DFT results

| compound | case | method | remark | result |
|---|---|---|---|---|
| beta-Si<sub>3</sub>N<sub>4</sub> | magnesium dopant on a silicon site complexed with a hydrogen interstitial defect, charge -1, atom: N with 2 Si at 1.65 Å and 1 Mg at 1.91 Å, 1.9 Å from the defect | r2SCAN ΔSCF | such values missed their lab check | core-level N 1s binding-energy shift (relative to the same site in the perfect crystal) -2.17 eV; core-level N 1s binding-energy shift (relative to the mean over N's sites in the perfect crystal) -2.07 eV; initial-state part of the N 1s shift (relative to the same site in the perfect crystal) -2.22 eV; final-state (screening) part of the N 1s shift (relative to the same site in the perfect crystal) 0.05 eV |
| α-cristobalite SiO<sub>2</sub>(101) surface with 4.9 single silanol groups per nm² | N atom (in C9H24HfN3O3; bonded to 2 C and Hf; one of 3 alike) of the adsorbed product of the step O-Hf(NEtMe)3* + O3 → O-Hf(NEtMe)2(NMeCHMe-OOOH)* (earlier: Hf(NEtMe)4 binds at O-H and loses NEtMe as HNEtMe), surface coverage 0.61 nm⁻² | PBEsol ΔSCF on r2SCAN+rVV10 geometries | not checked against measurements; the product may have lower forms | core-level N 1s binding-energy shift (relative to N bonded to 2 C and Hf in gaseous Hf(NEtMe)4) 0.12 eV |